Computed values

According to RPBE on rescaled r²SCAN geometries, a freestanding (100) thin film (t = 1.1 nm) of cubic Mo (molybdenum) (Im-3m, cubic) (thickness: 7 atomic layers, adsorbate: F (ordered, top side only), coverage: 10.1 atoms/nm²) (remark: this method missed its lab check on elements' work functions) has an average work function of the top and bottom surfaces of 4.52 eV.

According to r2SCAN meta-GGA, an In atom (bonded to 5 O; 3.54 Å from the defect) at an O vacancy holding one H (charge -1; as H on metal; the missing O was bonded to 1 In and 2 Ga; nearest metals Ga at 1.6 Å, In at 2.1 Å, Ga at 2.5 Å, Zn at 3.4 Å and In at 3.5 Å) in low-density a-InGaZnO4 (ρ = 5.53 g/cm³) (remark: such values missed their lab check, which had only other elements; a learned potential made the glass; metals trap two of the electrons, and in HSE06 such forms are almost never as stable as charge +1; includes a lasting rearrangement of the glass) has a nuclear quadrupole interaction constant C_Q(¹¹⁵In) of -138 MHz and a η (EFG) of 0.47.

According to rev-vdW-DF2, the band of the O-H stretch of hydrogen-bonded OH bonded to two La (one mode per cell) on hydroxylated hexagonal La2O3(0001) surface with 10.0 OH/nm² (cell area 1.2 nm²) (remark: one of several forms of this termination) has an avg. bond length (stretching bonds) of 0.980 Å.

According to RPBE, substitutional beryllium in cubic Ta (tantalum) (Im-3m, cubic) (remark: the same calculation in PBEsol missed its lab check) has a one third of the trace of the isotropic elastic dipole tensor, Tr(P)/3 (positive if the defect expands the lattice) of -8.1 eV.

At the harmonic transition-state theory on RPBE//rev-vdW-DF2 level, HCN* → CH* + N* on Ir(111) already carrying 3.9 × 10¹⁴ C adatoms/cm² (surface cell area 1.03 nm²) (remark: the barrier may be too high, as the path starts above the reactants' lowest state; the layer rearranges into a higher form than its reference, and a lower one may exist; the search may have missed a lower arrangement of the layer) shows a log₁₀ of the forward rate constant kf (s⁻¹) at 200 °C of -5.5, a log₁₀ of the forward rate constant kf (s⁻¹) at 300 °C of -2.5, a log₁₀ of the forward rate constant kf (s⁻¹) at 400 °C of -0.4, a log10 of the reverse reaction rate per site in s⁻¹ at unit coverages and 300 °C of -1.8 and a log10 of the reactive sticking coefficient at 300 °C, neglecting site blocking by the layer of -14.9.

At the LAK on r²SCAN geometries level, an O atom (bonded to 1 Ga and 2 Zn; 2.88 Å from the defect) at interstitial H (charge -1; as H on metal; nearest metals Ga at 1.6 Å, Ga at 2.3 Å, Zn at 2.6 Å, Zn at 3.1 Å and Zn at 3.3 Å) in amorphous In-Ga-Zn oxide (In:Ga:Zn = 1:3:6) (remark: such values missed their lab check; a learned potential made the glass; usually not the lowest form at this charge) shows an oxygen-17 quadrupolar coupling C_Q of 5.19 MHz.

According to r²SCAN-D4//ωB97X-D3(BJ), gaseous Ir(SiH3)(CO) (name: carbonyl(silyl)iridium) (remark: not checked against measurements) has a vertical IP of 8.29 eV, an ionization energy (adiabatic, cation rearranged) of 7.75 eV, a VEA of 1.32 eV and an anion vertical electron detachment energy (VEDE) of 3.13 eV.

According to ωB97M-V//ωB97X-D3(BJ), the gas-phase dissociation C2HF3⁻ → CHF=CF⁻ + F (parent molecule: trifluoroethylene) (remark: not checked against measurements; the ion is at best metastable) has a dissociation energy D_0 of 2.86 eV.

At the rev-vdW-DF2 level, surface decomposition of CH2OH* to CHOH* + H* on the Al termination of RuAl(100) (remark: this method missed its lab check) shows an activation barrier relative to the adsorbed reactant of 1.95 eV.

According to RPBE + transition-state theory with r²SCAN vibrations, the Al adatom on Al/Au-terminated fluorite AuAl2(110) (non-reconstructed surface) (remark: the same calculation in r2SCAN missed its lab check on pure metals' adatoms; this ideal face wouldn't be stable in equilibrium) has a log10 of the defect diffusion coefficient along [-110] in cm²/s at 300 °C of -5.1.

According to PBE0-D3(BJ)//ωB97X-D3(BJ), the gas-phase dissociative ionization e⁻ + GeH3(SiMe3) → GeH2(SiMe3) + H⁺ + 2 e⁻ (remark: not checked against measurements) has a thermodynamic threshold (T = 0 K) of 16.95 eV.

At the B2GP-PLYP-D3(BJ)//ωB97X-D3(BJ) level, the gas-phase dissociative electron attachment e⁻ + InH2(NEt2) → InH2 + NEt2⁻ (remark: not checked against measurements) shows a thermodynamic threshold (T = 0 K) of 2.08 eV.

At the RPBE//rev-vdW-DF2 level, the conversion of H2O* + O* to 2 OH* on the Si-terminated Mo3Si(110) slab (remark: not checked against measurements) shows a ΔE of reaction with adsorbates at infinite separation of -0.60 eV.

According to r²SCAN on HSE06 geometries, a vacancy of O next to a vacancy of O in alpha-Al2O3 (R-3c) (charge +1, spin 1/2, about Ci symmetry, nucleus: O with 4 Al at 1.83 to 2.01 Å, 3.57 Å from the atom with the most spin, mean of 2 alike) has a ¹⁷O quadrupolar coupling constant CQ of 2.16 MHz and a net unpaired spin inside the atomic Voronoi polyhedron of 0.016 electrons.

According to HSE06 on r²SCAN geometries, a Zn atom (bonded to 5 O; 3.77 Å from the defect) at an O vacancy (charge 0; the missing O was bonded to 2 In and 2 Zn; nearest metals Zn at 1.6 Å, Zn at 1.8 Å, In at 1.9 Å, In at 2.8 Å and Zn at 2.9 Å) in amorphous In-Zn-O with In:Zn = 1:3 (remark: such values missed their lab check; a learned potential made the glass) has a nuclear quadrupole coupling constant C_Q of ⁶⁷Zn of 15.2 MHz.

According to PBE0-D3(BJ), gaseous TaEt5 has a minimum Ta-C distance from the central atom to a ligand of 2.169 Å, a r_max(Ta–C), central atom to ligand of 2.182 Å, a central Ta atomic charge from intrinsic atomic orbitals of 1.39 e and a Bader charge of the central Ta atom of 2.26 e.

At the ωB97X-D3(BJ) level, gaseous SiH3Et (name: ethylsilane) shows a zero-point vibrational energy of 2.467 eV.

According to LC-ωPBE-D3(BJ)/SMD//B3LYP-D4, the aqueous cleavage of the Si-N bond of SiF3-N(SiH3)2 (a cluster model of silicon nitride) by H2PO4⁻ (3 further explicit waters, etchant at 1 mol/L, an alternative to the lowest path found, associative path) (remark: this method missed its lab check; ωB97M-V's Si-N barriers are far below those from measured etch rates) has a largest free energy barrier at 25 °C measured from the reactants or any preceding minimum of 46.5 kJ mol⁻¹.

According to r²SCAN on HSE06 geometries, C on N's site next to Ge on Si's site in β-Si3N4 (P63/m) (charge 0, spin 1/2, on the N site with 3 Si at a mean 1.73 Å, about Cs symmetry, nucleus: C with 2 Si at 1.80 Å and 1 Ge at 1.86 Å, part of the defect and with the most spin) (remark: in a test radical the isotropic part was over 25% off the all-electron value) has a carbon-13 contact hyperfine coupling of 116 MHz and a ¹³C anisotropic hyperfine parameter b (A∥ = a + 2b) of 68.3 MHz.

At the LDA on r²SCAN+rVV10 geometries level, Gd substituting for Hf at the 180° domain wall on (100) in ferroelectric orthorhombic (Pca2_1) Hf0.5Zr0.5O2 (with the tetragonal pattern reversed and the polar layers in register, cations ordered in planes that alternate along c, charge -1, defect at (0, 0, 0) of the non-polar parent's cell, one defect per 51 Å² of wall, wall moving with oxygen crossing the cation plane) (remark: not checked against measurements) shows a domain-wall motion barrier without the defect, for the same wall area of 0.138 eV.

According to PBEsol on rescaled r²SCAN geometries (VASP), Ge on P's site at the intrinsic stacking fault on (111) in InP (F-43m) (charge -1) (remark: not checked against measurements; uncertain by about 0.005 eV from the potential step across the fault) has a dopant segregation energy at the site closest to the fault plane, taken from the side of the polar fault with the lower dopant energy, negative values meaning segregation is favored of 0.029 eV and a minimum segregation energy over sites near the planar fault, for the side of the polar fault on which the defect has the lower energy, negative if bound to the fault of 0.009 eV.

According to DD-PBE0 on HSE06 geometries, a complex of carbon on the silicon site and a missing silicon atom in 4H-silicon carbide (4H polytype, charge -1, spin 3/2, on the hexagonal site of Si and the quasi-cubic site of Si, about Cs symmetry, nucleus: Si with 4 C at 1.84 to 1.93 Å, 3.52 Å from the atom with the most spin, mean of 2 alike) has a net unpaired spin inside the atomic Voronoi polyhedron of 0.014 electrons.

At the PBEsol (partly with r²SCAN force constants) + T-matrix and Boltzmann transport level, a tungsten dopant on an indium site in bixbyite indium oxide (Ia-3, cubic) (In site with C2 symmetry, charge state +3, free-carrier scattering neglected, defect concentration 1 × 10²⁰ cm⁻³) (remark: the same calculation in r2SCAN missed its lab check on dopants that give free carriers) shows a mean inverse phonon lifetime at 0.5 THz from the defect mass difference alone of 0.0063 ns⁻¹, a mean inverse phonon lifetime at 1 THz from the defect mass difference alone of 0.11 ns⁻¹, a mean inverse phonon lifetime at 1.5 THz from the defect mass difference alone of 0.71 ns⁻¹, a mean inverse phonon lifetime at 2 THz from the defect mass difference alone of 3.4 ns⁻¹, a mean inverse phonon lifetime at 3 THz from the defect mass difference alone of 22 ns⁻¹ and a mean inverse phonon lifetime at 4 THz from the defect mass difference alone of 23 ns⁻¹.

According to r²SCAN+rVV10, the reaction Si-C + HF → Si-F + H-C of one molecule with one Si-C bond in a-SiC:H (42 at.% H, Si40C44H60) (for cleavage of one typical Si–C bond of length 1.92 Å, Si center bound to 4 C, departing C bound to 2 H and 2 Si, angles at C of 103°, 109° and 120° to the bond) (remark: the glass is a bond-switching model; the highest of 2 saddles) has a zero-point correction to ETS, with the free gas and the empty glass as reference of 0.06 eV.

According to r²SCAN+rVV10, Ce-doped antipolar orthorhombic Pbca Hf0.5Zr0.5O2 with 6.25% of the cation sites occupied by Ce (εxx = εyy = -1% referred to the polar phase's (001) plane, this phase's own lowest-energy orientation, one SQS realization, Hf15Zr15Ce2O64) has a mean net Bader charge of Ce of 2.41 e, a mean net Bader charge of Hf of 2.73 e, a mean net Bader charge of Zr of 2.69 e and a mean net Bader charge of O of -1.34 e.

According to RPBE + defect scattering theory, a chlorine dopant on a copper site in orthorhombic Cu3Al (Pmmn, orthorhombic) (the 2b Cu site, with the a axis shorter than b) (remark: not checked against measurements) has a direction-averaged residual resistivity per atomic percent in the dilute limit of 14.3 μΩ cm per at.%.

At the r²SCAN+rVV10 level, butanal adsorbed on bare Ru(0001) (coverage 0.99 per nm², intact) shows a shortest bond from adsorbate O to surface Ru of 2.12 Å, a shortest bond from adsorbate C to surface Ru of 2.16 Å, a shortest bond from adsorbate H to surface Ru of 1.82 Å, a largest C-O bond length change, adsorbed minus free molecule of 0.146 Å, a largest C-H bond length change, adsorbed minus free molecule of 0.092 Å and a largest Δr(C–C) upon adsorption of 0.017 Å.

At the rev-vdW-DF2 level, the dissociation of adsorbed SiH into adsorbed H and Si on Co(0001) (remark: this method missed its lab check; the saddle is mainly another motion than the bond's breaking) shows an activation barrier relative to the adsorbed reactant of 0.51 eV.

At the rev-vdW-DF2 with spin-orbit coupling level, a 5-layer stack of MoS2 in AbA BcB CaC AbA BaB stacking (bottom-up stacking notation, uppercase anions) (remark: not checked against measurements) shows an E_CBM(0.56 Γ→K) − E_vac (top side) of -4.691 eV, a contribution of layer 1 from the bottom to the conduction band minimum of 30 %, a contribution of layer 2 from the bottom to the conduction band minimum of 39 %, a contribution of layer 3 from the bottom to the conduction band minimum of 22 %, a contribution of layer 4 from the bottom to the conduction band minimum of 7 % and a contribution of layer 5 from the bottom to the conduction band minimum of 2 %.

At the transition-state theory on r²SCAN-D4//PBE0-D3(BJ) with Lindemann falloff level, the gas-phase reaction NH2CH2CH2NH2 → CH2CHNH2 + NH3 (remark: the same calculation in ωB97M-V missed its lab check on main-group rates) shows a log₁₀ of the unimolecular rate constant k_uni (s⁻¹) at 300 °C in 100 Pa of N2 of -12.9.

According to HSE06 on r²SCAN+rVV10 geometries, t-phase Hf0.5Zr0.5O2 (P42/nmc) with 3.12% Sr (cation-site basis) and 1.56% compensating O vacancies (O-site basis) (εxx = εyy = +1% referred to the polar phase's (111) plane, this phase's own lowest-energy orientation, one SQS realization, Zr16Hf15SrO63) (remark: not checked against measurements; the tetragonal cell is distorted, and is tetragonal only on average) has a computed band gap (counting any defect levels) of 5.69 eV.

At the PBE0-D3(BJ)//ωB97X-D3(BJ) level, the gas-phase ion-pair formation e⁻ + GaCl2(SMe) → GaCl2⁻ + SMe⁺ + e⁻ (remark: not checked against measurements) shows a thermodynamic threshold (T = 0 K) of 9.33 eV.